The (10-10) surface of Sc6PdSi2 (P-62m) (18.9 Å film) was studied in MS1, where its electron work function equals 2.80 eV.
Within mBEEF, Cr substituting for Co in Co3Si (P63/mmc) (1 in 18) (remark: doubtful: the cells may be in different spin or electronic states, so their differences needn't come from the stated change) is found to have a DOS near EF (about ±0.4 eV) of 0.697 states/eV per atom.
Within HSE06, the (010) surface of LaY5Bi6 (C2/m) (20.0 Å film) is found to have a DOS near EF (about ±0.2 eV) of 0.158 states/eV per atom.
Within PBEsol, Sc3Ru2PdIn3 (P-62m, No. 189) (remark: without LO-TO splitting) is found to have a highest Γ-point phonon frequency of 236 cm^-1.
Within HSE06, BaFeO6I (P312, No. 149) (remark: not the ground state) is found to have a computed band gap Eg of 3.07 eV.
An isolated sheet of NbCoTe2 (Cmce, No. 64) (layer count 2) was studied in PBEsol, where its electron work function equals 4.34 eV.
Mg3Y3PdGa2 (P31m, No. 157) was studied in HSE06, where its DOS near EF (about ±0.4 eV) equals 0.574 states/eV per atom.
ordered Sn0.0625Si0.4375Ge0.5 (P-42m, No. 111) was studied in r2SCAN, where its a-axis lattice constant equals 5.612 Å and its lattice parameter c equals 11.22 Å.
NbPt5Pd2 (I4/mmm, No. 139) was studied in HSE06, where its DOS near EF (about ±0.4 eV) equals 0.617 states/eV per atom.
Within HSE06, CdSiSbAs (I2_12_12_1, No. 24) is found to have a ρ of 5.191 g/cm3, an average nearest-neighbor distance of 2.511 Å, an a-axis lattice constant of 6.063 Å, a b of 6.192 Å, a lattice parameter c of 11.49 Å and an average distance d_avg from Sb to the 2 nearest atoms of 2.564 Å.
Within HSE06, ordered Sc0.375In0.375Ga0.25N (Cm, No. 8) is found to have a computed largest eigenvalue gap in the neighborhood of the Fermi level of 2.281 eV and a computed HOMO-LUMO energy gap ΔEHL of 2.281 eV.
Pb7Se4Te3 (Cm) was studied in HSE06, where its computed largest eigenvalue gap in the neighborhood of the Fermi level equals 0.888 eV and its computed HOMO-LUMO energy gap ΔEHL equals 0.888 eV.
Al substituting for Cr in Cr3Ge (Pm-3n, No. 223) (on 1 of 24 sublattice sites) was studied in SCAN, where its DOS near EF (about ±0.4 eV) equals 0.717 states/eV per atom.
Rh substituting for Co (6-fold site) in Sc3Co2In4 (P-6, No. 174) (on 1 of 6 sublattice sites) was studied in SOGGA11 (remark: doubtful: it includes the strain energy of another functional's geometry), where its substitution energy equals -1.14 eV.
Hf substituting for Ti in TiW7 (Im-3m, No. 229) (on 1 of 4 sublattice sites) was studied in r2SCAN, where its DOS near EF (about ±0.4 eV) equals 0.427 states/eV per atom.
Within DD-r2SCANH, Cl substituting for F (site 2 of 5) in Ag3HfF7 (Cm) (14.3% Cl) is found to have a computed largest eigenvalue gap in the neighborhood of the Fermi level of 5.780 eV and a computed HOMO-LUMO energy gap ΔEHL of 5.780 eV.